crystal; space group; system; functional; remark; result
Ba2SrS3; -; (100) surface slab, about 11 Å thick ({110} on the underlying cubic axes), with Ra for the outermost Ba; PBEsol; -; ionization energy 3.62 eV
SrGe2I6; No. 12; free-standing 2D crystal, 2 layers; HSE12; -; electron affinity 3.46 eV
V3CrAl2C2; P3m1; -; SevenNet-l3i5 (machine-learned potential); -; "elastic constant C44 64.04 GPa; Poisson's ratio (Hill average) 0.329; longitudinal speed of sound in a polycrystal 7.138 km/s; transverse speed of sound in a polycrystal 3.605 km/s; elastic Debye temperature 527.7 K"
Ga4Al2N5As; No. 156; O at the N position (site 5 of 5), 1 in 15; r²SCAN+D4; -; density of states within about 0.4 eV of the Fermi level 0.134 states/eV per atom
Sc4TiIn5; No. 123; (110) face, 4.4 Å film; HISS; doubtful: it includes the strain energy of another functional's geometry; surface energy 1.08 J/m²
NaNpCO5; No. 31; (100) face, 4.9 Å film; r²SCAN; -; ionization energy 4.28 eV
PuPt2Si2; No. 129; -; r²SCAN; not the ground state; "density of states within about 0.2 eV of the Fermi level 0.700 states/eV per atom; spin polarisation near the Fermi level 32.17 %; largest spin moment on one atom 5.021 μB"
Sr2Au; No. 58; (001) face, 9.0 Å film; SevenNet-l3i5 (machine-learned potential); -; surface energy 0.26 J/m²
Y4Zn3In; No. 166; -; SOGGA; -; density of states within about 0.4 eV of the Fermi level 0.814 states/eV per atom
Pb3SnS4; No. 38; neutral antisite Sn on the S sublattice (next to 5 Pb), 24-atom cell, from the pure elements; HSE06; doubtful: it includes the strain energy of another functional's geometry; formation energy 3.33 eV
Pb3Sn2S4Se; No. 107; (100) face, 4.2 Å film; optB88-vdW; -; electron affinity 3.33 eV
La6NSe3S2; No. 12; (010) face, 18.4 Å film; r²SCAN; -; "mean distance to the nearest neighbour 2.789 Å; distance between the film's outermost nuclei 16.76 Å; shortest distance between two atoms 2.415 Å"
WMoS2Se2; Pmc21; -; PET-OMat-S+D3(BJ) (machine-learned potential); -; formation energy -0.80 eV per atom
ZrNiSi2; Cmcm; -; r²SCAN; -; density of states within about 0.2 eV of the Fermi level 0.200 states/eV per atom
Zn7S4Se3; Cm; neutral Se vacancy (site 3 of 3), 28-atom cell; DD-r²SCANH; -; "computed widest gap near the Fermi level 2.475 eV; computed gap between filled and empty levels 2.475 eV"
SrInN; -; (100) surface slab, about 10 Å thick (on the ordered crystal's own axes), with Ag for the outermost In; MS0; -; density of states within about 0.2 eV of the Fermi level 0.676 states/eV per atom